rev-vdW-DF2 gives an ordered monolayer of the phosphonic acid C7H9O3P (R-PO(OH)2 → RPO3H* + H*, R = benzyl, H* on a surface anion) on bare (111)-oriented Cu2O surface (Γ = 4.84 molecules nm⁻², 3/cell) (remark: this kind of calculation missed its lab check; such tilts were far too large; a non-stoichiometric surface may be more stable; not every molecule is bonded to the surface; protons moved, so the layer isn't quite the equation's product; includes a rearrangement of the surface) an average tail tilt angle from the surface normal of 26 degrees.
rev-vdW-DF2 gives an ordered monolayer of the carboxylic acid C12H25NO2 (R-COOH → RCOO* + ½ H2, R = 11-aminoundecyl) on clean copper (111) surface (Γ = 5.21 molecules nm⁻², 2/cell) (remark: this kind of calculation missed its lab check; such tilts were far too large) an average tail tilt angle from the surface normal of 29.5 degrees.
rev-vdW-DF2 predicts that an ordered monolayer of the amine C12H27N (R-NH2 → RNH2*, R = dodecyl) on bare α-Al2O3(0001) (3.41 molecules per nm², 2 per cell) (remark: this kind of calculation missed its lab check; such tilts were far too large) has an average tail tilt angle from the surface normal of 54 degrees.
rev-vdW-DF2 gives an ordered monolayer of the aminosilane C15H35NOSi (O-H* + R-SiMe2(NMe2) → O-SiMe2R* + HNMe2, R = 11-hydroxyundecyl) on SiO2(0001) (α-quartz, 9.7 geminal SiOH/nm²) (Γ = 3.25 molecules nm⁻², 2/cell) (remark: this kind of calculation missed its lab check; such tilts were far too large) an average tail tilt angle from the surface normal of 51.5 degrees.
rev-vdW-DF2 predicts that an ordered monolayer of the phosphonic acid C18H39O3P (R-PO(OH)2 → RPO3H* + H*, R = octadecyl, H* on a surface anion) on anatase-type TiO2 with a clean exposed (101) plane (Γ = 5.17 molecules nm⁻², 2/cell) (remark: this kind of calculation missed its lab check; such tilts were far too large; protons moved, so the layer isn't quite the equation's product) has an average tail tilt angle from the surface normal of 26.5 degrees.
rev-vdW-DF2 gives an ordered monolayer of the thiol C12H26S (R-SH → RS* + H*, R = dodecyl, H* on a surface anion) on bare monoclinic HfO2(-111) (4.58 molecules per nm², 2 per cell) (remark: this kind of calculation missed its lab check; such tilts were far too large; protons moved, so the layer isn't quite the equation's product) an average tail tilt angle from the surface normal of 41 degrees.
rev-vdW-DF2 gives an ordered monolayer of the alkyne C14H26 (Si-H* + R-C≡CH → Si-CH=CHR*, R = dodecyl) on Si(111) with every atop Si site capped by one H atom (Γ = 5.21 molecules nm⁻², 2/cell) (remark: this kind of calculation missed its lab check; such tilts were far too large) an average tail tilt angle from the surface normal of 40 degrees.
rev-vdW-DF2 predicts that an ordered monolayer of the amine C6H7N (R-NH2 → RNH2*, R = phenyl) on clean tungsten (110) surface (Γ = 4.04 molecules nm⁻², 2/cell) (remark: this kind of calculation missed its lab check; such tilts were far too large) has an average tail tilt angle from the surface normal of 61.5 degrees.
rev-vdW-DF2 gives an ordered monolayer of the thiol C12H26S (R-SH → RS* + H*, R = dodecyl, H* on a surface anion) on bare rutile SnO2(110) (4.66 molecules per nm², 2 per cell) (remark: this kind of calculation missed its lab check; sensitive to the slab's thickness; such tilts were far too large; the slab's gap closes, so charge may pass between its sides) an average tail tilt angle from the surface normal of 37 degrees.
rev-vdW-DF2 predicts that an ordered monolayer of the sulfonic acid C4H10O3S (R-SO3H → RSO3* + ½ H2, R = butyl) on bare Mo(110) (4.09 molecules per nm², 2 per cell) (remark: this kind of calculation missed its lab check; such tilts were far too large) has an average tail tilt angle from the surface normal of 42.5 degrees.
rev-vdW-DF2 gives an ordered monolayer of the thiol C10H5F17S (R-SH → RS* + H*, R = 1H,1H,2H,2H-perfluorodecyl, H* on a surface anion) on bare monoclinic ZrO2(-111) (3.38 molecules per nm², 3 per cell) (remark: this kind of calculation missed its lab check; such tilts were far too large; protons moved, so the layer isn't quite the equation's product) an average tail tilt angle from the surface normal of 34 degrees.
rev-vdW-DF2 predicts that an ordered monolayer of the phosphonic acid C6H7O3P (R-PO(OH)2 → RPO3H* + ½ H2, R = phenyl) on clean ruthenium (0001) surface (Γ = 3.97 molecules nm⁻², 2/cell) (remark: this kind of calculation missed its lab check; such tilts were far too large) has an average tail tilt angle from the surface normal of 5.5 degrees.